{"compound": "HfZrTi2O8", "space_group": "P-4m2", "system": "-2.4% biaxial strain in the (110) plane", "method": "DFT (PBEsol)", "remark": "without LO-TO splitting", "highest optical phonon frequency at Γ [cm⁻¹]": 690}
{"compound": "Be12Pt", "space_group": "I4/mmm", "system": "+0.75% uniaxial strain along [001]", "method": "AM05", "mean atomic volume [A^3/atom]": 8.4}